DFT results

Within HSE06 hybrid DFT, a pair made of tin replacing hafnium and the oxygen self-interstitial (Sn_Hf–O_i) in baddeleyite-type HfO2 is found to have a binding energy (positive if they attract) (Fermi level at the host's own trapped hole's level) of 0.07 eV, a binding energy (positive if they attract) (Fermi level at mid-gap) of 0.06 eV and a binding energy (positive if they attract) (between neutral defects) of -0.02 eV.